Simulation summary

DFT-r2SCAN predicts that orthorhombic Ti₃O in Pmma, No. 51 has a calculated electronic band gap of 0.00 eV.
DFT-r2SCAN gives CsNaTeOF6 in Cmc21 a calculated electronic band gap of 3.46 eV.
DFT-r2SCAN gives Co15Ni2Sn in Cmcm a calculated electronic band gap of 0.00 eV.
DFT-HSE06 gives Li4MgGe2Se7 in Cc a calculated electronic band gap of 2.89 eV.